PBEsol on HSE06 geometries predicts that the (H_i + H_i) complex in rutile TiO2 (charge +1, spin 1/2, about C1 symmetry, nucleus: O with 3 Ti at 1.85 to 2.04 Å, 2.04 Å from the atom with the most spin) (remark: this charge is never the stable one; the sign means little, as η is near 1) has a quadrupole coupling eQVzz/h of ¹⁷O of -1.25 MHz. HSE06 on r2SCAN geometries gives a Ga atom (neighbours O at 1.80, 1.90, 1.92, 2.02 and 2.20 Å; H at 2.19 Å; nearest metal In at 2.99 Å; 2.19 Å from the defect) at interstitial H (charge 0; as H on metal; nearest metals Zn at 1.8 Å, Ga at 2.2 Å, In at 3.2 Å, In at 3.3 Å and Ga at 3.3 Å) in amorphous In-Ga-Zn oxide (In:Ga:Zn = 1:2:1) (remark: a learned potential made the glass; the structure isn't a minimum in HSE06; this method's Ga and In couplings were 30 to 70% too small in two measured radicals; the isotropic part lacks core polarization; this form is never the stable one in HSE06) an isotropic ⁶⁹Ga hyperfine coupling of -108 MHz, a principal ⁶⁹Ga hyperfine value (smallest in size) of -99.0 MHz, a principal ⁶⁹Ga hyperfine value (middle in size) of -111 MHz and a principal ⁶⁹Ga hyperfine value (largest in size) of -114 MHz. ωB97M-V//ωB97X-D3(BJ) gives the gas-phase dissociative electron attachment e⁻ + Rh(iPr-amd)(CO) → Rh(iPr-amd)⁻ + CO (iPr-amd: N,N'-diisopropylacetamidinato) (remark: not checked against measurements; a ground state's spin is unsure) a thermochemical threshold energy at 0 K of 1.85 eV. ωB97M-V//ωB97X-D3(BJ) predicts that the gas-phase ion-pair formation e⁻ + InMe2(SiCl3) → InMe2⁺ + SiCl3⁻ + e⁻ (remark: not checked against measurements) has a thermochemical threshold energy at 0 K of 5.66 eV. transition-state theory on HSE06-D3(BJ)//r2SCAN+rVV10 predicts that the reaction SiH4(g) → SiH3* + H* (dissociative adsorption; SiH3 goes to the As atom and H to the Al atom) at two bonded surface atoms (bare Al and bare As) on clean AlAs(110) (1.36 nm² cell) (remark: r2SCAN+rVV10 missed its lab check on barriers) has a log10 of the rate of crossing the barrier in s⁻¹ (from the gas at 1 Torr, per free site, 400 °C) of 0.2, a log10 of the rate of crossing the barrier in s⁻¹ (from the gas at 1 Torr, per free site, 550 °C) of 0.6, a log10 of the rate of crossing the barrier in s⁻¹ (from the gas at 1 Torr, per free site, 700 °C) of 0.9, a log10 of the rate constant of crossing the barrier in s⁻¹ (from the adsorbed state, 400 °C) of 5.8, a log10 of the rate constant of crossing the barrier in s⁻¹ (from the adsorbed state, 550 °C) of 6.8 and a log10 of the rate constant of crossing the barrier in s⁻¹ (from the adsorbed state, 700 °C) of 7.5. ωB97M-V//ωB97X-D3(BJ) predicts that gaseous Cr(CO)4 (name: tetracarbonylchromium) has a C 2p share of the extra electron's orbital in the relaxed anion of 36 %, a Cr 3d share of the extra electron's orbital in the relaxed anion of 28 %, a O 2p share of the extra electron's orbital in the relaxed anion of 14 %, a Cr 4s share of the extra electron's orbital in the relaxed anion of 13 %, a share of the extra electron's orbital in the relaxed anion that lies outside the free atoms' occupied shells of 6 % and a root-mean-square radius of the extra electron's orbital in the relaxed anion of 2.0 Å. GGA-PBEsol gives interfacial H at coincident Mo(110)/TiN(001) (solute coverage 1 atom per 0.84 nm², 12:10 coincidence cell, 26.2° rotation, TiN strained -1.9% and -4.1%) (remark: the same calculation in r2SCAN missed its lab check; an idealized interface, with no sites tried inside the TiN; the fracture surfaces are metastable) a Rice-Wang change in the work of separation per solute atom (negative if embrittling) (solute on the TiN fracture surface) of 0.88 eV. ωB97M-V//ωB97X-D3(BJ) predicts that the gas-phase dissociation BH2(OSiMe3)⁺ → BH(OSiMe3)⁺ + H (remark: not checked against measurements) has a dissociation energy at 0 K of 0.33 eV. RPBE on rescaled r2SCAN geometries gives the F_i defect in cubic Rh in Fm-3m (lowest-energy site, F coordinated by 4 Rh, F from HF with H2 released) (remark: not checked against measurements) a solution energy (without zero-point energy) of 5.50 eV and a solution energy (with zero-point energy from r2SCAN) of 5.48 eV. GGA-PBEsol predicts that layered hexagonal GaN doped with 8.33 cat% Gd, held flat (εxx = εyy = -1% referred to the wurtzite phase's (0001) plane, one SQS realization, Ga44Gd4N48) (remark: not checked against measurements) has a lattice constant a of 3.207 Å and a lattice constant c of 5.347 Å. rev-vdW-DF2 gives AlCl2 adsorbed on the Ir (111) facet (remark: this method missed its lab check) a formation energy (against Al(s), HCl(g) and H2(g)) of -4.17 eV. HSE06 on r2SCAN+rVV10 geometries predicts that a freestanding (111)-oriented HfO2 thin film 2 cation layers thick, cut from the ferroelectric orthorhombic Pca2_1 phase (c as the polar axis, uptake of 4 H2O per surface plus transfer of 1 H⁺ from the positive to the negative surface, cell area 45 Å²) (remark: not checked against measurements; some molecules are loosely bound and turn easily; sensitive to the arrangement of H) has a vacuum level at the polarization's positive face minus that at its negative face of 1.06 eV and a change in ionisation energy from the bare film (from the bulk band edge, mean of both faces) of -1.70 eV.